Computed values

| Crystal | Space group | Case | Method | Remark | E_form [eV] |
|---|---|---|---|---|---|
| AlInCu2Ni2Ti2 | P-4m2 | neutral Cu(Ti) defect (14-fold site), 32-atom cell, from the pure elements | r2SCAN+rVV10 | - | 1.45 |
| Hf4ZrSSe9 | P3m1 | neutral H interstitial, 45-atom cell, from the pure elements | HSE06+D3(BJ) | doubtful: it includes the strain energy of another functional's geometry | 1.19 |
| MoCs2Cl4I2 | I4/mmm | neutral V(Cs) defect, 36-atom cell, from the pure elements | r2SCAN+rVV10 | doubtful: it includes the strain energy of another functional's geometry | 4.76 |
| BiNa2Cs | P-3m1 | neutral V(Na) defect (6-fold site), 32-atom cell, from the pure elements | PBEsol | - | 1.33 |
| BiAu2In | Pmmn | neutral Au(Bi) defect, 32-atom cell, from the pure elements | r2SCAN | - | 0.41 |
| AlGaScN3 | Cmc2_1 | neutral H(i) defect, 24-atom cell, from the pure elements | mBEEF | doubtful: it includes the strain energy of another functional's geometry | 2.07 |
| Ga6InP2As5 | Imm2 | neutral V(As) defect (site 1 of 5), 28-atom cell, from the pure elements | PET-OMat-S+D3(BJ) (machine-learned potential) | - | 2.14 |
| SnGe7Si4 | Pm | neutral Ge vacancy (site 2 of 7), 24-atom cell, from the pure elements | r2SCAN | doubtful: a label or description may not fit the structure that was computed | 2.50 |